DFT results

## Ru at the Σ5(001) twist GB in fcc Cu, substitutional at Cu site, 3.13 solute atoms/nm²
r2SCAN + Landauer transport results
remark: this method missed its lab check on pure metals' clean boundaries; what a magnetic solute adds depends strongly on the functional; the functionals differ on the solute's moment; may not be converged
specific resistance of one spin channel alone (spin up): 0.680 fΩ m²
specific resistance of one spin channel alone (spin down): 1.51 fΩ m²

## Ni at the Σ5 (310)[001] symmetric tilt grain boundary in fcc Rh, substituting for Rh, 1.09 solute atoms per nm²
LDA + Landauer transport results
remark: the same calculation in r2SCAN missed its lab check on pure metals' clean boundaries; what a magnetic solute adds depends strongly on the functional; the functionals differ on the solute's moment; may not be converged; its magnetic state is unsure
specific resistance of one spin channel alone (spin up): 1.07 fΩ m²
specific resistance of one spin channel alone (spin down): 1.07 fΩ m²

## CsCl-type RuAl Σ3 (112)[11̄0] symmetric tilt boundary with Mn replacing Ru, number of solute atoms per unit GB area = 4.59 nm⁻²
PBEsol + Landauer transport results
remark: the same calculation in r2SCAN missed its lab check on pure metals' clean boundaries; the solute changed the boundary's structure; what a magnetic solute adds depends strongly on the functional; may not be converged
specific resistance of one spin channel alone (spin up): 2.57 fΩ m²
specific resistance of one spin channel alone (spin down): 3.20 fΩ m²

## CsCl-type NiAl Σ3 (111)[11̄0] symmetric tilt boundary with Mn replacing Ni, number of solute atoms per unit GB area = 1.76 nm⁻²
r2SCAN + Landauer transport results
remark: this method missed its lab check on pure metals' clean boundaries; what a magnetic solute adds depends strongly on the functional; may not be converged
specific resistance of one spin channel alone (spin up): 1.46 fΩ m²
specific resistance of one spin channel alone (spin down): 2.05 fΩ m²